First-principles data

| crystal | symmetry | system | theory | result |
|---|---|---|---|---|
| thallium scandium sulfide TlScS2 | R-3m | temperature: 600, bands: hse06, carriers: electrons, doping: 19 | strained cells' levels (r²SCAN, without spin-orbit coupling) | electrons' deformation potential 4.1 eV |
| potassium copper oxide KCuO2 | Cmcm | - | HSE06, of the electrons alone, at long wavelengths | birefringence 0.878; refractive index 1.849 |
| LiYCSe | C2/m | - | rev-vdW-DF2 | volume 18 Å³/atom |
| NaCaBiSeS2 | Imm2 | - | HSE06 | calculated band gap 1.5 eV |
| Ir3Pd3Pt4H2 | P-4m2 | - | r2SCAN | density 17.95 g/cm³; energy above competing phases 21 meV/atom; cohesive energy 5.11 eV/atom; states at Fermi level 0.90 per eV per atom |
| lanthanum copper antimonide LaCuSb2 | Cmcm | - | r²SCAN+rVV10 | volume 25 Å³/atom |
| silver oxide Ag3O | P-31m | - | r²SCAN+rVV10 | share of sunlight that a flat surface absorbs 60 %; plasmonic quality −ε1/ε2 at 633 nm 0.00; reflectance at 633 nm 39 %; contrast of the reflectance between polarisations at 633 nm 4 points |
| Ba-Pt-Al compound BaPt3Al2 | P6/mmm | - | r2SCAN | density 11.30 g/cm³; energy above competing phases 5 meV/atom; cohesive energy 5.41 eV/atom; states at Fermi level 0.36 per eV per atom |